[MACE-MPA-0+D3(BJ) (machine-learned potential)] CGe2O2 [I-4m2, No. 119] (remark: without LO-TO splitting): highest-frequency Γ mode without LO–TO splitting = 662 cm^-1
[GFN1-xTB (tight binding)] ordered AlP0.2As0.8 [I-4, No. 82], -1.5% biaxial strain in the (001) plane (remark: without LO-TO splitting): highest-frequency Γ mode without LO–TO splitting = 411 cm^-1
[PET-OMat-S+D3(BJ) (machine-learned potential)] CdZnNBr [R3m] (remark: without LO-TO splitting): highest-frequency Γ mode without LO–TO splitting = 326 cm^-1
[PET-OMat-S (machine-learned potential)] MnGeO3 [R3c] (remark: without LO-TO splitting): highest-frequency Γ mode without LO–TO splitting = 681 cm^-1
[bond-order (force field)] wurtzite cadmium selenide, +1.6% biaxial strain in the (0001) plane (remark: without LO-TO splitting): highest-frequency Γ mode without LO–TO splitting = 223 cm^-1
[PBEsol] CsF6KPd [F-43m, No. 216] (remark: without LO-TO splitting): highest-frequency Γ mode without LO–TO splitting = 577 cm^-1
[PBEsol] MgS4Y2 [Fd-3m, No. 227], on the lattice of MgSc2S4 (remark: without LO-TO splitting): highest-frequency Γ mode without LO–TO splitting = 419 cm^-1
[MACE-MPA-0 (machine-learned potential)] δ-TiH2 [Fm-3m] (remark: without LO-TO splitting): highest-frequency Γ mode without LO–TO splitting = 1270 cm^-1